LDA run on rhombohedral Ba2LaBiO6 (R-3, no. 148) (remark: doubtful: it includes the strain energy of another functional's geometry) finished: ΔH_f = -2.76 eV/atom
LDA run on orthorhombic WSnSSe3 (Pmn2_1, no. 31) (remark: doubtful: it includes the strain energy of another functional's geometry) finished: ΔH_f = -0.27 eV/atom